Crystal	Space group	Functional	Remark	SrTiO3–PbTiO3 mixing energy (I4/mcm endmembers as reference) [meV per atom]
Ti2PbSrO6	I-42m	RPBE	doubtful: the cell and its end members may not have kept one structure	-0.621